Relaxed structures from a DFT study of Ge on Ga's site next to P on N's site in GaN (P63mc)

They can include metastable forms, forms that only their symmetry keeps from distorting, and reference structures, such as a clean host or a free molecule. Many lattices were held, and may come from another functional. Learned potentials proposed many of the starting structures, and made any amorphous part.

A supercell with the defect (35 Ga, 1 Ge, 35 N and 1 P atoms, charge +1), relaxed in r2SCAN:
72
Lattice="-7.9599 2.7574 5.1846 7.9599 -2.7574 5.1846 4.7759 8.2721 5.1846" pbc="T T T"
N -0.062 1.85 1.98
Ga -1.643 0.877 2.61
Ga 1.594 0.936 2.601
N -1.606 0.912 4.548
N 1.585 0.923 4.542
N -0.049 3.653 4.536
N 6.37 -1.832 4.552
N 4.78 0.909 4.553
N -3.2 3.667 4.55
N 3.226 3.651 4.61
Ga 1.609 4.607 5.142
Ga 4.769 -0.93 5.191
Ga -3.194 1.831 5.195
Ga -0.013 1.794 5.194
Ga 3.184 1.805 5.202
Ga 6.371 1.825 5.164
Ga -1.641 4.612 5.197
Ga 4.812 4.605 5.203
Ga 3.213 7.366 5.197
N 4.76 -0.934 7.142
N -3.176 1.821 7.142
N 0.01 1.841 7.121
N 3.167 1.815 7.136
N -4.74 4.537 7.14
N -1.598 4.599 7.127
N 1.596 4.594 7.1
N 4.804 4.596 7.139
N 7.925 4.67 7.136
N 3.21 7.347 7.132
N 0.005 7.369 7.136
N 6.338 7.391 7.137
N 6.335 1.794 7.163
Ga -0.009 3.673 7.708
Ga 3.21 3.662 7.711
Ga 1.601 6.455 7.71
Ge 7.79 0.832 7.846
Ga 1.579 0.917 7.79
Ga 4.713 0.887 7.795
Ga -1.569 0.95 7.783
Ga -3.157 3.636 7.785
Ga 6.383 3.691 7.788
Ga -1.541 6.43 7.788
Ga 4.783 6.431 7.794
Ga 7.928 6.494 7.78
Ga -0.02 9.195 7.789
Ga 9.544 3.933 7.873
Ga -4.563 6.308 7.874
N -0.037 3.659 9.647
N 3.22 3.655 9.65
N 1.593 6.475 9.648
N 1.578 0.932 9.747
N 6.374 3.674 9.727
N -1.573 6.422 9.745
N 4.771 6.43 9.744
N 7.947 6.45 9.73
N -3.181 9.187 9.727
N -0.01 9.2 9.737
N 9.55 3.726 9.792
Ga 1.591 4.596 10.073
Ga 3.176 1.845 10.368
Ga -0.011 1.855 10.352
Ga 4.772 4.589 10.364
Ga 7.936 4.622 10.388
Ga 3.174 7.344 10.369
Ga 0.014 7.36 10.366
Ga 6.357 7.355 10.382
Ga -1.599 10.117 10.372
P 1.604 4.608 12.296
N 4.844 4.585 12.323
N 3.214 7.404 12.323
N 6.358 7.359 12.331
Ga 4.775 6.428 12.963

A supercell with the defect (35 Ga, 1 Ge, 35 N and 1 P atoms, charge +1), relaxed in HSE06:
72
Lattice="-7.9599 2.7574 5.1846 7.9599 -2.7574 5.1846 4.7759 8.2721 5.1846" pbc="T T T"
N -0.063 1.853 1.982
Ga -1.644 0.877 2.609
Ga 1.595 0.935 2.602
N -1.606 0.912 4.549
N 1.585 0.923 4.543
N -0.05 3.652 4.532
N 6.37 -1.831 4.553
N 4.781 0.909 4.554
N -3.2 3.667 4.551
N 3.227 3.651 4.61
Ga 1.611 4.608 5.14
Ga 4.769 -0.929 5.191
Ga -3.195 1.831 5.194
Ga -0.014 1.793 5.193
Ga 3.184 1.805 5.202
Ga 6.372 1.825 5.163
Ga -1.641 4.612 5.196
Ga 4.812 4.604 5.203
Ga 3.213 7.367 5.198
N 4.759 -0.934 7.143
N -3.176 1.822 7.143
N 0.01 1.842 7.12
N 3.168 1.815 7.137
N -4.74 4.537 7.141
N -1.598 4.599 7.127
N 1.596 4.594 7.101
N 4.804 4.595 7.139
N 7.926 4.67 7.138
N 3.208 7.348 7.133
N 0.005 7.369 7.136
N 6.338 7.391 7.138
N 6.337 1.792 7.166
Ga -0.009 3.672 7.707
Ga 3.211 3.661 7.711
Ga 1.601 6.456 7.709
Ge 7.787 0.83 7.846
Ga 1.579 0.917 7.789
Ga 4.713 0.887 7.795
Ga -1.569 0.95 7.782
Ga -3.157 3.636 7.784
Ga 6.384 3.692 7.789
Ga -1.541 6.431 7.786
Ga 4.783 6.432 7.792
Ga 7.928 6.494 7.78
Ga -0.02 9.194 7.788
Ga 9.544 3.935 7.874
Ga -4.56 6.306 7.875
N -0.036 3.659 9.647
N 1.593 6.474 9.649
N 1.577 0.933 9.748
N 3.219 3.655 9.65
N 6.374 3.674 9.728
N -1.572 6.421 9.746
N 4.771 6.43 9.744
N 7.947 6.45 9.731
N -3.181 9.187 9.729
N -0.011 9.2 9.737
N 9.55 3.727 9.791
Ga 1.591 4.595 10.067
Ga 3.176 1.845 10.368
Ga -0.011 1.856 10.35
Ga 4.772 4.589 10.363
Ga 7.937 4.622 10.388
Ga 3.174 7.344 10.368
Ga 0.014 7.359 10.365
Ga 6.357 7.354 10.381
Ga -1.599 10.118 10.371
P 1.602 4.607 12.297
N 4.844 4.584 12.324
N 3.212 7.404 12.325
N 6.358 7.358 12.331
Ga 4.774 6.428 12.963

A supercell with the defect (35 Ga, 1 Ge, 35 N and 1 P atoms, charge +1), relaxed in PBEsol:
72
Lattice="-7.9599 2.7574 5.1846 7.9599 -2.7574 5.1846 4.7759 8.2721 5.1846" pbc="T T T"
N -0.062 1.845 1.978
Ga -1.644 0.876 2.61
Ga 1.594 0.936 2.602
N -1.607 0.911 4.548
N 1.585 0.922 4.542
N -0.049 3.653 4.541
N 6.369 -1.832 4.552
N 4.78 0.909 4.553
N -3.2 3.667 4.55
N 3.227 3.651 4.611
Ga 1.61 4.607 5.139
Ga 4.769 -0.93 5.191
Ga -3.195 1.831 5.195
Ga -0.014 1.792 5.194
Ga 3.184 1.804 5.203
Ga 6.371 1.826 5.163
Ga -1.642 4.612 5.197
Ga 4.812 4.605 5.204
Ga 3.213 7.366 5.198
N 4.759 -0.935 7.142
N -3.176 1.821 7.142
N 0.01 1.841 7.12
N 3.167 1.814 7.136
N -4.74 4.536 7.14
N -1.599 4.6 7.127
N 1.596 4.594 7.099
N 4.804 4.596 7.139
N 7.925 4.671 7.137
N 3.21 7.346 7.132
N 0.005 7.369 7.136
N 6.338 7.391 7.137
N 6.33 1.797 7.162
Ga -0.008 3.672 7.707
Ga 3.211 3.661 7.711
Ga 1.602 6.456 7.709
Ge 7.79 0.833 7.844
Ga 1.579 0.917 7.79
Ga 4.713 0.887 7.796
Ga -1.569 0.951 7.783
Ga -3.156 3.636 7.785
Ga 6.384 3.692 7.789
Ga -1.54 6.431 7.788
Ga 4.784 6.432 7.794
Ga 7.928 6.495 7.781
Ga -0.02 9.195 7.789
Ga 9.543 3.937 7.875
Ga -4.559 6.306 7.876
N -0.038 3.659 9.646
N 3.22 3.655 9.649
N 1.593 6.475 9.648
N 1.578 0.932 9.747
N 6.373 3.675 9.728
N -1.573 6.422 9.745
N 4.771 6.43 9.744
N 7.947 6.45 9.73
N -3.181 9.187 9.728
N -0.011 9.199 9.737
N 9.55 3.727 9.792
Ga 1.59 4.595 10.069
Ga 3.175 1.845 10.369
Ga -0.011 1.855 10.351
Ga 4.771 4.588 10.365
Ga 7.936 4.622 10.388
Ga 3.174 7.343 10.37
Ga 0.014 7.359 10.366
Ga 6.357 7.354 10.382
Ga -1.6 10.117 10.372
P 1.61 4.612 12.294
N 4.845 4.585 12.323
N 3.214 7.404 12.323
N 6.358 7.358 12.331
Ga 4.774 6.428 12.964

A supercell with the defect (35 Ga, 1 Ge, 35 N and 1 P atoms, charge +1), relaxed in RPBE:
72
Lattice="-7.9599 2.7574 5.1846 7.9599 -2.7574 5.1846 4.7759 8.2721 5.1846" pbc="T T T"
N -0.062 1.848 1.978
Ga -1.644 0.876 2.61
Ga 1.593 0.938 2.601
N -1.607 0.911 4.549
N 1.584 0.923 4.541
N -0.048 3.653 4.538
N 6.37 -1.832 4.553
N 4.78 0.909 4.554
N -3.2 3.667 4.551
N 3.226 3.651 4.612
Ga 1.609 4.607 5.134
Ga 4.769 -0.93 5.191
Ga -3.195 1.83 5.196
Ga -0.014 1.792 5.193
Ga 3.183 1.803 5.202
Ga 6.371 1.826 5.166
Ga -1.642 4.612 5.197
Ga 4.812 4.605 5.204
Ga 3.215 7.366 5.197
N 4.76 -0.935 7.142
N -3.176 1.819 7.143
N 0.011 1.842 7.12
N 3.167 1.814 7.137
N -4.741 4.536 7.139
N -1.599 4.6 7.128
N 1.596 4.594 7.097
N 4.805 4.596 7.14
N 7.924 4.671 7.135
N 3.212 7.345 7.132
N 0.005 7.37 7.136
N 6.336 7.393 7.137
N 6.333 1.797 7.162
Ga -0.007 3.674 7.706
Ga 3.211 3.662 7.708
Ga 1.602 6.454 7.706
Ge 7.792 0.835 7.844
Ga 1.579 0.917 7.792
Ga 4.713 0.887 7.796
Ga -1.568 0.951 7.785
Ga -3.156 3.635 7.786
Ga 6.385 3.689 7.788
Ga -1.54 6.43 7.79
Ga 4.785 6.431 7.796
Ga 7.926 6.497 7.78
Ga -0.021 9.195 7.79
Ga 9.543 3.936 7.875
Ga -4.561 6.307 7.875
N -0.038 3.659 9.647
N 3.221 3.654 9.649
N 1.593 6.475 9.648
N 1.577 0.932 9.749
N 6.373 3.674 9.727
N -1.573 6.422 9.746
N 4.771 6.429 9.745
N 7.946 6.45 9.73
N -3.181 9.186 9.726
N -0.011 9.199 9.738
N 9.549 3.726 9.793
Ga 1.59 4.595 10.071
Ga 3.175 1.846 10.37
Ga -0.011 1.856 10.353
Ga 4.77 4.588 10.365
Ga 7.934 4.622 10.388
Ga 3.173 7.341 10.37
Ga 0.015 7.358 10.366
Ga 6.356 7.355 10.382
Ga -1.6 10.117 10.372
P 1.609 4.612 12.295
N 4.845 4.586 12.322
N 3.215 7.403 12.323
N 6.357 7.359 12.331
Ga 4.773 6.426 12.963
